With DFT (r2SCAN), we obtain for ordered HgS0.25Te0.75 (Pmm2) a calculated band gap of 0.0 eV.
With PET-OMat-S (machine-learned potential), we obtain for MnPtTe2 (Imm2) a lowest optical phonon at the zone centre (negative if imaginary) of 44.79 cm⁻¹.
With DFT (LDA), we obtain for K2ClBr (R-3m) (-2% biaxial strain in the (0001) plane) a calculated smallest direct gap of 4.257 eV.
With r2SCAN+rVV10, we obtain for PtReSe2Te2 (Pm) a density of 9.470 g/cm³, a mean distance to the nearest neighbour of 2.554 Å, a lattice constant a of 5.686 Å, a lattice constant b of 3.577 Å, a lattice constant c of 6.861 Å and a β of the conventional cell of 93.31 °.
Calculations on ordered Mg0.5Zn0.5O (Pmc21) (in the CdZnO2 lattice) with SevenNet-l3i5 (machine-learned potential) yield a shear modulus (Hill average) of 45.00 GPa, a Young's modulus (Hill average) of 105.5 GPa, a Poisson's ratio (Hill average) of 0.172, a longitudinal speed of sound in a polycrystal of 5.730 km/s, a transverse speed of sound in a polycrystal of 3.606 km/s and an elastic Debye temperature of 483.6 K.
Calculations on SnWSeTe3 (P3m1) (at 2 gigapascals) with rev-vdW-DF2 yield a density of states within about 0.2 eV of the Fermi level of 0.395 states/eV per atom.
Calculations on TaMoS2Se2 (P3m1) (+1.5% [1-100]/[11-20] shear strain) with rev-vdW-DF2 yield a calculated band gap of 0.0 eV.
Calculations on ZrNbCN (R3m) (+2% biaxial strain parallel to (0001), zero out-of-plane strain) with DFT-PBEsol yield a density of states within about 0.2 eV of the Fermi level of 0.350 states/eV per atom, a mean Fermi velocity of 6.506 10⁵ m/s and a mean in-plane stress, positive in tension of 12.39 GPa.
With PBE+D3(BJ), we obtain for AlBN2 (P-6m2) (remark: doubtful) a lattice constant c of 7.374 Å.
Calculations on PdB (Pnma) with DFT-PBEsol yield a density of states within about 0.2 eV of the Fermi level of 0.359 states/eV per atom.
When Se (P3121) is measured, the bulk modulus is 9.1 GPa (hexagonal, 298 K). Calculations on Se (selenium) (P3121) with DFT-PBE (remark: doubtful: it relaxed to a cell whose proportions differ from the given one's by over 8%) yield a bulk modulus of 10 GPa.
With DFT-PBEsol, we obtain for ordered Cd0.5Zn0.5F2 (Cmmm) (at 9 gigapascals) a lattice constant a of 6.758 Å, a lattice constant b of 6.775 Å, a lattice constant c of 3.254 Å, a density of 5.657 g/cm³, a mean distance to the nearest neighbour of 2.006 Å and a shortest distance from F to its first shell of neighbours of 1.933 Å.